Simulation summary

We ran optB88-vdW//rev-vdW-DF2 on Co(EtCp) adsorbed on Co/Si-terminated CoSi2(110) (remark: the same calculation in rev-vdW-DF2 missed its lab check) and found that its E_form (ref. Co(s), CH4(g), H2(g)) is 5.13 eV.

When Pt(111) with adsorbed CCN is calculated with rev-vdW-DF2 (remark: this method missed its lab check), the ΔE_form with CH4, NH3 and H2 gases as the energy reference is 3.83 eV.

We ran HISS on the molecular N2 interstitial defect in amorphous GaZnO (Ga/Zn = 1/1) (adjacent to a void, where the charge 0 state is an N2 molecule with one N bound to Zn (2.33 Å) and one bound to no metal, Fermi energy at the conduction band edge, relative to gaseous N2) (remark: a learned potential made the glass; not checked against measurements; without dispersion; one site in one model) and found that its E_f (q = 0) is 1.02 eV.

We ran rev-vdW-DF2 on atomic O adsorbed on Ru(0001) precovered with 1.3 cod per nm² (1.59 nm² cell, cod: 1,5-cyclooctadiene) (remark: this method missed its lab check on clean surfaces) and found that its formation energy relative to H2O(g) and H2(g) is -0.59 eV.